DFT results

Task: estimate the DFT (r2SCAN) result for the Ge(001)/NbAl3 interface.
Answer: areal energy density of the interface 1.24 J/m²

Q: What does DFT (r2SCAN) give for the 3C-SiC(110)/MoB interface?
A: The areal energy density of the interface is 2.30 J/m².

Task: estimate the DFT (r2SCAN) result for the Cd2SeTe(001)/Mo2C interface.
Answer: areal energy density of the interface 1.98 J/m²

Task: estimate the DFT (r2SCAN) result for BaGe on GaP(001).
Answer: areal energy density of the interface -0.13 J/m²

Task: estimate the DFT (r2SCAN) result for the Si(111)/Y3Si5 interface, with O segregated at the interface.
Answer: areal energy density of the interface -1.49 J/m²

Q: What does DFT (r2SCAN) give for the ZnTe(001)/LaSi interface?
A: The areal energy density of the interface is -0.89 J/m².

Task: estimate the DFT (r2SCAN) result for the 4H-SiC(000-1)/TiP interface.
Answer: areal energy density of the interface 2.25 J/m²

Task: estimate the DFT (r2SCAN) result for Zr3Si2 on 3C-SiC(001).
Answer: areal energy density of the interface 1.65 J/m²

Task: estimate the DFT (r2SCAN) result for the GaN(0001)/VRh3 interface.
Answer: areal energy density of the interface 1.38 J/m²

Q: What does DFT (r2SCAN) give for the SiGe(001)/Ta2B interface?
A: The areal energy density of the interface is 0.84 J/m².

Task: estimate the DFT (r2SCAN) result for the c-BN(110)/Pd interface.
Answer: areal energy density of the interface 3.31 J/m²

Q: What does DFT (r2SCAN) give for CoZn13 on β-Ga2O3(001)?
A: The areal energy density of the interface is 1.29 J/m².

Task: estimate the DFT (r2SCAN) result for the AlP(001)/V interface.
Answer: areal energy density of the interface -0.01 J/m²

Q: What does DFT (r2SCAN) give for the BP(110)/Ni2Si interface?
A: The areal energy density of the interface is 2.01 J/m².

Q: What does DFT (r2SCAN) give for the In2AsP(110)/Ag interface?
A: The areal energy density of the interface is 0.72 J/m².

Task: estimate the DFT (r2SCAN) result for the CdS(0001)/CuGa2 interface.
Answer: areal energy density of the interface 0.39 J/m²

Task: estimate the DFT (r2SCAN) result for MgIr2 on ZnTe(110).
Answer: areal energy density of the interface 0.38 J/m²

Q: What does DFT (r2SCAN) give for the CdTe(001)/LaS interface?
A: The areal energy density of the interface is -0.05 J/m².

Task: estimate the DFT (r2SCAN) result for the Si(001)/Er3Si5 interface, with Au segregated at the interface.
Answer: areal energy density of the interface 0.63 J/m²

Q: What does DFT (r2SCAN) give for the GaP(110)/Dy interface?
A: The areal energy density of the interface is -2.97 J/m².

Task: estimate the DFT (r2SCAN) result for the 3C-SiC(001)/NbNi3 interface.
Answer: areal energy density of the interface 1.23 J/m²

Task: estimate the DFT (r2SCAN) result for ErSb on Si(001).
Answer: areal energy density of the interface 1.03 J/m²

Q: What does DFT (r2SCAN) give for the InP(001)/TaMoN interface?
A: The areal energy density of the interface is 0.63 J/m².

Q: What does DFT (r2SCAN) give for the AlGaN2(000-1)/Zr2Ga interface?
A: The areal energy density of the interface is -0.71 J/m².